Q: What does r²SCAN+rVV10 on rescaled rev-vdW-DF2 geometries give for atomic Cl on the N-terminated ε-TaN(10-11) surface (lowest-energy site at a coverage of 1.2 Cl/nm²) (remark: the same calculation in rev-vdW-DF2 missed its lab check on pure metals)?
A: The Cl adsorption energy relative to gas-phase HCl − ½ H2, negative when exothermic is -2.63 eV.